Simulation summary

Task: estimate the r2SCAN+D3(BJ) result for Hf4ZrSe10 [C2/m].
Answer: directionally averaged hole effective mass (harmonic mean) 0.549 m₀

Q: What does r2SCAN give for IO$_2$PbSb [Cmcm] (remark: doubtful)?
A: The directionally averaged hole effective mass (harmonic mean) is 0.902 m₀.

Task: estimate the SCAN+rVV10 result for CsRbH2Br4 [I422] (remark: doubtful).
Answer: directionally averaged hole effective mass (harmonic mean) 1.118 m₀

Q: What does r2SCAN+SOC give for CdHgSe$_3$Zn [Cm]?
A: The directionally averaged hole effective mass (harmonic mean) is 0.131 m₀.

Q: What does rSCAN give for AsBa$_3$PS$_8$ [P3m1]?
A: The directionally averaged hole effective mass (harmonic mean) is 0.817 m₀ and the median energy of optical transitions is 6.661 eV.

Task: estimate the TM result for BrIS$_2$Zr [P-1].
Answer: directionally averaged hole effective mass (harmonic mean) 2.048 m₀

Q: What does r2SCAN give for Pb8Se3TeS4 [Pm] (remark: doubtful)?
A: The directionally averaged hole effective mass (harmonic mean) is 0.158 m₀.

Q: What does HSE12s give for NiPdRu$_2$Sn$_4$Ta$_4$ [I-4] (remark: doubtful)?
A: The directionally averaged hole effective mass (harmonic mean) is 0.584 m₀.

Task: estimate the PBEsol result for La2GdAl3F18 [Immm] (remark: doubtful).
Answer: directionally averaged hole effective mass (harmonic mean) 5.919 m₀

Q: What does r2SCAN give for AgCuHPS$_4$ [P1] (remark: doubtful)?
A: The directionally averaged hole effective mass (harmonic mean) is 1.311 m₀.

Task: estimate the PBEsol+D3(BJ) result for Rb$_2$SnSrTe$_4$ [I-42m].
Answer: directionally averaged hole effective mass (harmonic mean) 1.162 m₀

Task: estimate the r2SCAN result for Hg$_3$SSe$_3$Te$_2$Zn$_3$ [Cm].
Answer: directionally averaged hole effective mass (harmonic mean) 0.126 m₀ and formation energy referenced to the Cm phases of Hg$_3$Zn$_3$Se$_4$Te$_2$ and Hg$_3$Zn$_3$S$_4$Te$_2$ -3.828 meV/atom

Task: estimate the r2SCAN result for CrCs$_4$SSe$_3$ [Cm] (remark: doubtful).
Answer: directionally averaged hole effective mass (harmonic mean) 4.186 m₀

Q: What does PBEsol give for Ba2MgS2I2 [I4/mmm]?
A: The directionally averaged hole effective mass (harmonic mean) is 0.862 m₀, the G$_{VRH}$ is 19.56 GPa, the E$_{VRH}$ is 49.62 GPa, the elastic stiffness coefficient c$_{11}$ is 73.44 GPa and the elastic stiffness coefficient c$_{12}$ is 27.78 GPa.

Q: What does LDA give for O$_4$SnSr$_2$ [Cmce] (remark: doubtful)?
A: The directionally averaged hole effective mass (harmonic mean) is 2.761 m₀.

Q: What does r2SCAN+D3(BJ)-ATM give for CsF$_4$Sb [C2] (remark: doubtful)?
A: The directionally averaged hole effective mass (harmonic mean) is 4.980 m₀.

Task: estimate the HSE06 result for Mg$_5$S$_3$Se$_2$ [Immm].
Answer: directionally averaged hole effective mass (harmonic mean) 0.553 m₀

Task: estimate the MS0 result for Al$_2$Se$_2$Te [I4$_1$md].
Answer: directionally averaged hole effective mass (harmonic mean) 1.644 m₀

Task: estimate the TASK result for In2AlGaO6 [Cm].
Answer: directionally averaged hole effective mass (harmonic mean) 1.635 m₀ and median energy of optical transitions 11.77 eV

Task: estimate the PBEsol+D3(BJ) result for a two-dimensional structure of 2H-S$_2$Sn (3 layers).
Answer: directionally averaged hole effective mass (harmonic mean) 0.664 m₀

Task: estimate the LDA (VWN) result for BaSrSO [I-4m2] (remark: doubtful).
Answer: directionally averaged hole effective mass (harmonic mean) 0.681 m₀

Q: What does PBEsol give for AsPSb$_2$Si$_2$Zn$_2$ [C2]?
A: The directionally averaged hole effective mass (harmonic mean) is 0.131 m₀, the G$_{VRH}$ is 38.09 GPa, the E$_{VRH}$ is 96.16 GPa, the highest Γ-point phonon frequency of the simulation cell is 421.2 cm⁻¹, the formation energy referenced to the C2 phases of Zn$_2$Si$_2$PAs$_3$ and Zn$_2$Si$_2$PSb$_3$ is 30.61 meV/atom and the Hill-averaged Poisson ratio is 0.262.

Q: What does PBEsol give for CuCd2GaTe2S2 [C2]?
A: The directionally averaged hole effective mass (harmonic mean) is 0.222 m₀ and the formation energy referenced to the I-42m phases of CuCd$_2$GaTe$_4$ and CuCd$_2$GaS$_4$ is 23.73 meV/atom.

Task: estimate the r2SCAN result for NaAgInGaTe4 [I-4].
Answer: directionally averaged hole effective mass (harmonic mean) 0.289 m₀ and formation energy referenced to the I-42m phases of NaAgIn$_2$Te$_4$ and NaAgGa$_2$Te$_4$ -1.931 meV/atom

Task: estimate the PBEsol result for SnCdHg2S4 [I-4].
Answer: directionally averaged hole effective mass (harmonic mean) 0.956 m₀

Task: estimate the r2SCAN result for Cd$_5$S$_4$SeTeZn [Pm].
Answer: directionally averaged hole effective mass (harmonic mean) 0.380 m₀ and formation energy referenced to the Pmm2 phases of Cd$_5$ZnS$_4$Se$_2$ and Cd$_5$ZnS$_4$Te$_2$ 0.837 meV/atom

Q: What does PBEsol give for Li$_3$PTe$_4$ [Pmn2$_1$] (remark: doubtful)?
A: The directionally averaged hole effective mass (harmonic mean) is 1.294 m₀.

Task: estimate the HSE06+D3(BJ) result for a two-dimensional structure of C$_2$CuF$_6$O$_6$S$_2$ [P-1] (2 layers).
Answer: directionally averaged hole effective mass (harmonic mean) 1.970 m₀ and highest spin magnetic moment among all atomic sites 0.825 μB

Task: estimate the r2SCAN+D3(BJ) result for Cd$_3$Hg$_5$O$_8$ [P1] (remark: doubtful).
Answer: directionally averaged hole effective mass (harmonic mean) 1.466 m₀

Task: estimate the PBEsol result for C$_2$KNa [Pnma].
Answer: directionally averaged hole effective mass (harmonic mean) 1.848 m₀, G$_{VRH}$ 13.85 GPa, E$_{VRH}$ 35.72 GPa, Hill-averaged Poisson ratio 0.290 and longitudinal acoustic velocity (polycrystalline average) 4.962 km s⁻¹

Q: What does r2SCAN give for OSSi$_2$Sr$_6$ [C2/m]?
A: The directionally averaged hole effective mass (harmonic mean) is 0.281 m₀, the G$_{VRH}$ is 19.24 GPa, the E$_{VRH}$ is 49.89 GPa, the Hill-averaged Poisson ratio is 0.296, the longitudinal acoustic velocity (polycrystalline average) is 4.345 km s⁻¹ and the polycrystalline transverse sound velocity is 2.337 km s⁻¹.

Task: estimate the r2SCAN result for CuO$_6$Sc$_3$ [P-1] (remark: doubtful).
Answer: directionally averaged hole effective mass (harmonic mean) 1.270 m₀